At the DFT (PBEsol) level, AlCuNiZr (F-43m) shows a bulk modulus B0 of 155 GPa. At the DFT (PBEsol) level, BeZn4SeTe4 (Imm2) shows a lowest zone-centre optic mode frequency (negative when imaginary) of 45.39 cm⁻¹, a direction-averaged optical dielectric constant of 8.504 and a mean long-wavelength refractive index of 2.916. According to HSE06+D3(BJ), Hf2TiTe6 (P-3m1) (+1% biaxial strain in the (0001) plane) has a calculated electronic band gap of 0.00 eV. At the DFT (PBEsol) level, Cu2La4O (I4/mmm) shows an atomic volume of 24.5 Å^3/atom. According to HSE06+BSE, PbCl2-type CaF2 has a lowest direct exciton binding energy of 1.357 eV, an energy of the first bright exciton of 8.664 eV and a BSE refractive index at 589 nm of 1.567. Experimentally, CaF2 (Fm-3m) has an exciton binding energy of 1 eV (single crystal, from exciton peak to conduction band bottom, spectra accuracy about 0.6 eV, X-ray emission/quantum yield spectra) and a refractive index of 1.41 (at 4000 nm). According to SOGGA11, PtMn2W (P4/mmm) has a DOS near EF (about ±0.4 eV) of 0.976 states/eV per atom, a spin polarisation near the Fermi level of -15.98 % and a maximum spin magnetic moment on a single atom of 0.886 μ_B. According to r2SCAN meta-GGA, SrAg5 (P6/mmm) (on the lattice of SrMg5) has a DOS near EF (about ±0.2 eV) of 0.392 states/eV per atom. At the r2SCAN meta-GGA level, D022 VNi3 (I4/mmm) (+3.38% shear strain between [100] and [001]) shows an average nearest-neighbor distance ⟨dNN⟩ of 2.451 Å, a d_min(Ni–first shell) of 2.451 Å and a longest Ni bond length in the first coordination shell of 2.537 Å. According to r2SCAN meta-GGA, InCuTi (P63/mmc) has a DOS near EF (about ±0.2 eV) of 0.844 states/eV per atom, an arithmetic mean of the Voigt and Reuss shear moduli of 56.55 GPa, an isotropic Young's modulus in the Voigt–Reuss–Hill (VRH) scheme of 146.3 GPa, a C11 of 206.3 GPa, a C12 of 104.0 GPa and a C13 of 67.70 GPa. According to rMS-RPBEl, Mo3Si2 (P4/mbm) has an atomic volume of 14.3 Å^3/atom. According to PBE0, Zn5S3Se2 (Cm) has a calculated electronic band gap of 3.41 eV. According to DFT (PBEsol), Sc4AsSbBi2 (P2/m) has a ΘD (elastic) of 268.2 K.